Computed values

We ran r2SCAN's bands fitted to HSE06's (with spin-orbit coupling) on sulvanite-type copper vanadium telluride (temperature: 300, bands: hse06, carriers: electrons, doping: 19) and found that its band gap of the bands used, in HSE06 with spin-orbit coupling is 1.05 eV.
We ran r2SCAN's bands fitted to HSE06's (with spin-orbit coupling) on Th3P4 (thorium(IV) phosphide) [I-43d] and found that its band gap of the bands used, in HSE06 with spin-orbit coupling is 0.51 eV.
When PtRb2S2 [Immm] (temperature: 300, bands: hse06, carriers: holes, doping: 19) is calculated with r2SCAN's bands fitted to HSE06's (with spin-orbit coupling), the band gap of the bands used, in HSE06 with spin-orbit coupling is 2.39 eV.
When defect chalcopyrite zinc indium selenide (temperature: 300, bands: hse06, carriers: holes, doping: 19) is calculated with r2SCAN's bands fitted to HSE06's (with spin-orbit coupling), the band gap of the bands used, in HSE06 with spin-orbit coupling is 1.82 eV.
We ran r2SCAN's bands fitted to HSE06's (with spin-orbit coupling) on PdBe3S4 [P4_2/mmc] (temperature: 300, bands: hse06, carriers: holes, doping: 19) and found that its band gap of the bands used, in HSE06 with spin-orbit coupling is 2.77 eV.
When Nb2NaKN4 [I-4] (temperature: 300, bands: hse06, carriers: holes, doping: 19) is calculated with r2SCAN's bands fitted to HSE06's (with spin-orbit coupling), the band gap of the bands used, in HSE06 with spin-orbit coupling is 3.43 eV.
When rock-salt barium telluride [Fm-3m] (temperature: 300, bands: hse06, carriers: electrons, doping: 19) is calculated with r2SCAN's bands fitted to HSE06's (with spin-orbit coupling), the band gap of the bands used, in HSE06 with spin-orbit coupling is 2.01 eV.
When defect chalcopyrite zinc thiogallate (temperature: 300, bands: hse06, carriers: holes, doping: 19) is calculated with r2SCAN's bands fitted to HSE06's (with spin-orbit coupling), the band gap of the bands used, in HSE06 with spin-orbit coupling is 3.47 eV.
We ran r2SCAN's bands fitted to HSE06's (with spin-orbit coupling) on gamma-P3N5 [Imm2] and found that its band gap of the bands used, in HSE06 with spin-orbit coupling is 4.14 eV.
When NbHg2Cl7 [Cc] (temperature: 300, bands: hse06, carriers: holes, doping: 19) is calculated with r2SCAN's bands fitted to HSE06's (with spin-orbit coupling), the band gap of the bands used, in HSE06 with spin-orbit coupling is 2.58 eV.